compound  space group  functional  permittivity at 633 nm (ε1)  permittivity at 633 nm (ε2)
orthorhombic Al9Ca3Pd2  Immm  r²SCAN  -5.2  23
SnTe5  P2/m  r2SCAN+rVV10  -16  43
tetragonal AlMn2Ti3  P4/mmm  r²SCAN  21  36
Ta6CrPt  I4/mmm  r²SCAN  -7.3  24
orthorhombic GaNb8  Fmmm  r²SCAN  -12  24
tetragonal Al4Ca2PdPt3  P-4m2  r²SCAN  -13  12
TiMo2Si6  C222  r²SCAN  21  22
orthorhombic Ca3Sn4Zn4  Immm  r²SCAN  8.8  35
tetragonal La4Pd  I4/m  r²SCAN  -9.9  22
cubic Fe3Rh  Fm-3m  r²SCAN  -6.2  26
Mg5Nb3N8  R-3m  r²SCAN  8.1  2.1
monoclinic P5SSc6  C2/m  r²SCAN  10  10
monoclinic Nb2Ta9  C2/m  r²SCAN  -3.9  7.2
BaPtIn  C2/m  r²SCAN  -3.5  12
monoclinic CaMg9Ni3  C2/m  r²SCAN  -11  21
cubic Ba3Ga4Rh4  I-43m  r²SCAN  -4.8  12